With ωB97M-V//ωB97X-D3(BJ), we obtain for the gas-phase dissociative electron attachment e⁻ + MoOCl(NEt2) → MoO(NEt2)⁻ + Cl (remark: not checked against measurements; a ground state's spin is unsure) a thermochemical onset at 0 K of 3.64 eV. Calculations on the Li + Ru system (two neutral atoms in free space) (state: lowest found, energy reference: free atoms) with scalar-relativistic LDA (remark: not checked against measurements) yield an energy relative to the separated atoms at R = 0.1 Å of 8966.4 eV, an energy relative to the separated atoms at R = 0.125 Å of 6177.9 eV, an energy relative to the separated atoms at R = 0.15 Å of 4468.9 eV, an energy relative to the separated atoms at R = 0.2 Å of 2614.8 eV, an energy relative to the separated atoms at R = 0.25 Å of 1696.2 eV and an energy relative to the separated atoms at R = 0.3 Å of 1154.3 eV.